Computed values

Experiment gives TiO2 (rutile, P42/mnm) a mean surface energy of 2.2 J/m² (surface enthalpy). a rutile titanium dioxide(1 1 0) slab (P4₂/mnm) (9.7 Å film) was studied in Buckingham (force field), where its γ_surf equals 1.80 J/m².

Within LDA, Ti₂SiGe (C2/m) is found to have a formation energy of -0.57 eV atom⁻¹.